Computed values

formula; space group; theory; result; measured
ScPtGe; Pnma; r2SCAN; "density 9.97 g/cm^3; cohesive energy E_c 5.68 eV/atom; electronic DOS g(E_F) 0.366 per eV per atom"; -
IrAsSe; Pca21; r²SCAN+rVV10; "density 10.89 g/cm^3; E_hull (compound itself excluded from the hull) -143 meV per atom; cohesive energy E_c 5.08 eV/atom"; IrAsSe (pyrite type, Pa-3): density 10.97 g/cm³ (298 K, X-ray density)
A15 V3Pt; Pm-3n; PBEsol; "density 10.75 g/cm^3; electronic DOS g(E_F) 1.55 per eV per atom"; -
pyrochlore Nd2Hf2O7; -; r2SCAN; "density 8.28 g/cm^3; E_hull (compound itself excluded from the hull) -65 meV per atom"; density 8.38 g/cm³
YRu3B2; P6/mmm; r2SCAN; "density 8.76 g/cm^3; E_hull (compound itself excluded from the hull) 9 meV per atom; cohesive energy E_c 6.40 eV/atom; electronic DOS g(E_F) 0.60 per eV per atom"; -
Hg3(BF4)F; I-4; optB86b-vdW; "density 4.88 g/cm^3; E_hull (compound itself excluded from the hull) 65 meV per atom"; -
Ni3In2Ga; P-6m2; r2SCAN; "density 8.26 g/cm^3; E_hull (compound itself excluded from the hull) 17 meV per atom; cohesive energy E_c 3.87 eV/atom; electronic DOS g(E_F) 0.44 per eV per atom"; -
InAlTe3; Cc; r2SCAN; "density 4.99 g/cm^3; E_hull (compound itself excluded from the hull) 3 meV per atom; cohesive energy E_c 3.06 eV/atom"; -
KF3; I4/mcm; r²SCAN+rVV10; "density 2.63 g/cm^3; E_hull (compound itself excluded from the hull) 24 meV per atom; cohesive energy E_c 2.49 eV/atom"; -
BaPdH2; P42/mmc; r2SCAN; "density 6.60 g/cm^3; E_hull (compound itself excluded from the hull) 73 meV per atom; cohesive energy E_c 3.23 eV/atom; electronic DOS g(E_F) 0.47 per eV per atom"; -
KCrThS4; I4mm; r²SCAN+rVV10; "density 4.89 g/cm^3; E_hull (compound itself excluded from the hull) 152 meV per atom; cohesive energy E_c 4.93 eV/atom"; -
MgGa2Br8; I-4m2; r²SCAN+rVV10; "density 3.77 g/cm^3; E_hull (compound itself excluded from the hull) 55 meV per atom; cohesive energy E_c 2.88 eV/atom"; -